DFT results

The (010) surface of orthorhombic ordered Sn$_{0.5}$Si$_{0.5}$O$_{2}$ (space group Cmmm) (12.7 Å film) was studied in PBE0@PBE, where its valence band maximum below the vacuum level equals 9.0 eV.

Experiment gives LiF (Fm-3m) an ionisation energy of 12.3 eV (approximate; called work function, vacuum level to valence band top). Within PBE+D3(BJ), the (001) surface of LiF (space group Fm-3m) (22.0 Å film) is found to have a valence band maximum below the vacuum level of 7.6 eV.